First-principles data

CrBaS3 (No. 62); r²SCAN; plasma frequency: 0.60 eV; rms Fermi velocity: 1.30 ×10⁵ m/s; resistivity times mean free path: 207 ×10⁻¹⁶ Ω m²; lowest plasma frequency: 0.53 eV; highest plasma frequency: 0.68 eV; resistivity times mean free path along best axis: 155 ×10⁻¹⁶ Ω m²
ZnCdS2 (No. 160); r2SCAN shifted to the HSE06 gap; refractive index at long wavelengths: 2.30; electronic permittivity: 5.28; refractive index at 589 nm: 2.43; birefringence at long wavelengths: 0.034; birefringence at 589 nm: 0.034; onset of direct absorption at 1 per μm: 2.48 eV
Ti3MnSe6 (No. 148); r2SCAN+SOC; magnetic anisotropy constant: -0.45 MJ/m³; magnetic anisotropy energy: -0.59 meV per magnetic atom; spin magnetisation: 0.17 T
AlFeF6 (No. 148); r2SCAN+U; shear modulus: 50.4 GPa; Young's modulus: 102 GPa; Poisson ratio: 0.01; density: 3.51 g/cm³; hydrostatic bulk modulus: 28.3 GPa; universal anisotropy index: 2.8
C8H12Li2N2O13 (No. 11); r2SCAN+rVV10; mean Bader basin volume (Li): 3.1 Å³; mean Bader basin volume (C): 6.1 Å³; mean Bader basin volume (O): 16.2 Å³; mean Bader basin volume (N): 13.8 Å³; mean Bader basin volume (H): 1.7 Å³
Cu2ScGe2 (No. 139); r²SCAN; interband ε2 (0.5 eV): 42; interband ε2 (0.75 eV): 42; interband ε2 (1 eV): 33; interband ε2 (1.25 eV): 25; interband ε2 (1.5 eV): 23; interband ε2 (2 eV): 20
GaLaSr (No. 62); r²SCAN; sunlight absorbed by an opaque piece: 45 %; daylight through a 10 nm film: 22 %; width of hyperbolic range: 0.00 eV; mean interband ε2 from 800 to 2500 nm: 26
Nb6CsI11 (No. 182); r2SCAN+rVV10 shifted to the HSE06 gap; refractive index at long wavelengths: 2.62; electronic permittivity: 6.88; refractive index at 589 nm: 2.63; birefringence at long wavelengths: 0.061; birefringence at 589 nm: 0.207; onset of direct absorption at 1 per μm: 1.32 eV
Ce2SeF4 (No. 166); r2SCAN+U; electron density of states mass: 41 m_e; effective density of conduction states at 300 K: 6.7e+21 per cm³; distance to the next conduction band of its spin: 0.01 eV; hole density of states mass: 42 m_e; effective density of valence states at 300 K: 6.9e+21 per cm³; distance to the next valence band of its spin: 0.63 eV
GaPdLa (No. 62); r²SCAN; nearest neighbours (Pd–Ga): 2.67 Å; nearest neighbours (La–Pd): 2.92 Å
In3La10As3 (No. 189); r²SCAN; shear modulus: 25.8 GPa; Young's modulus: 66.0 GPa; Poisson ratio: 0.28; density: 6.38 g/cm³; hydrostatic bulk modulus: 49.5 GPa; universal anisotropy index: 0.08
Pd4SbP (No. 36); r²SCAN; nearest neighbours (Pd–P): 2.31 Å; nearest neighbours (Pd–Sb): 2.70 Å
Mn4Cu3YbO12 (No. 204); r2SCAN+U; nearest neighbours (Mn–O): 1.92 Å; nearest neighbours (Cu–O): 1.96 Å; nearest neighbours (Yb–O): 2.52 Å
InSrLiF6 (No. 149); HSE; calculated least direct gap: 7.87 eV; calculated band gap with spin-orbit coupling: 7.83 eV
PtNi2Co2 (No. 12); r²SCAN (remark: metallic, and in good metals electrons carry most of the heat); bulk over shear modulus: 2.38; longitudinal sound speed: 5.26 km/s; transverse sound speed: 2.73 km/s; mean sound speed: 3.06 km/s; Debye temperature: 400 K; minimum lattice thermal conductivity: 1.2 W/(m K)
Ti3O (No. 65); r²SCAN; colour CIELAB (L*): 80; colour CIELAB (a*): -2; colour CIELAB (b*): 2; colour CIELAB (C*): 3
Cd3Nb (No. 221); r²SCAN; reflectance (450 nm): 42 %; reflectance (550 nm): 45 %; reflectance (633 nm): 40 %; reflectance (650 nm): 40 %
Ir5Sn6Bi (I4mm); r²SCAN (remark: metallic, and in good metals electrons carry most of the heat); electronic thermal conductivity by Wiedemann Franz at 300 K: 11 W/(m K); bulk over shear modulus: 2.24; longitudinal sound speed: 4.33 km/s; transverse sound speed: 2.29 km/s; mean sound speed: 2.56 km/s; Debye temperature: 279 K; minimum lattice thermal conductivity: 0.67 W/(m K)
Al4InAg3Sr2 (No. 115); r²SCAN; field gradient Vzz (Sr): 2.69 ×10²¹ V/m²; field gradient's asymmetry (Sr): 0.38; quadrupole coupling size (Sr): 19.9 MHz; highest NQR line (Sr): 3.27 MHz; field gradient Vzz (In): -6.78 ×10²¹ V/m²; field gradient's asymmetry (In): 0.00
GaCo8 (No. 139); r²SCAN; states at the Fermi level per eV per atom of its element (Co 3d): 0.55; states at the Fermi level per eV per atom of its element (Ga 4s): 0.054; states at the Fermi level per eV per atom of its element (Ga 4p): 0.22
In5ZnCo6 (No. 65); r²SCAN; electrons per atom (filled shells, Co 3d): 8.0; band centre from the Fermi level (filled shells, Co 3d): -1.95 eV; electrons per atom (filled shells, Zn 3d): 10; band centre from the Fermi level (filled shells, Zn 3d): -7.34 eV; electrons per atom (filled shells, In 5s): 1.1; band centre from the Fermi level (filled shells, In 5s): -6.76 eV
ZnAg5F8 (No. 82); r²SCAN; electron mass (in the ab plane): 8.0 m_e; electron mass (along c): 13 m_e
Ga4PdRu3 (No. 47); r²SCAN; permittivity at 633 nm (ε1): 3.5; permittivity at 633 nm (ε2): 16
Ba2Ga3Ge (Fmmm); r²SCAN; reflectance (450 nm): 40 %; reflectance (550 nm): 39 %; reflectance (633 nm): 47 %; reflectance (650 nm): 47 %
RuY5Sb2 (No. 62); r2SCAN+rVV10; mean Bader basin volume (Y): 18.6 Å³; mean Bader basin volume (Ru): 38.1 Å³; mean Bader basin volume (Sb): 40.9 Å³
YMg3Rh4 (P4/mmm); r²SCAN; mean Bader basin volume (Y): 13.3 Å³; mean Bader basin volume (Mg): 5.4 Å³; mean Bader basin volume (Rh): 24.7 Å³
SrCaAg (C2/m); r²SCAN; elastic constant (C46): -0.7 GPa
PdCu3Au3 (R-3); r²SCAN; mean Bader basin volume (Pd): 15.7 Å³; mean Bader basin volume (Cu): 11.3 Å³; mean Bader basin volume (Au): 17.7 Å³
Al3PtMg2CaGe2 (No. 38); r²SCAN; colour CIELAB (L*): 79; colour CIELAB (a*): -2; colour CIELAB (b*): 1; colour CIELAB (C*): 2
PdBa4Si3 (No. 25); r²SCAN; field gradient Vzz (Pd): -10.8 ×10²¹ V/m²; field gradient's asymmetry (Pd): 0.49; quadrupole coupling size (Pd): 173 MHz; highest NQR line (Pd): 49.8 MHz
V2O2IBr (No. 25); r2SCAN+U+rVV10; volume: 19.3 Å³/atom
potassium lutetium sulfide (No. 166); r²SCAN; field gradient Vzz (K): -2.19 ×10²¹ V/m²; field gradient's asymmetry (K): 0.00; quadrupole coupling size (K): 3.20 MHz; highest NQR line (K): 1.60 MHz; field gradient Vzz (Lu): 4.04 ×10²¹ V/m²; field gradient's asymmetry (Lu): 0.00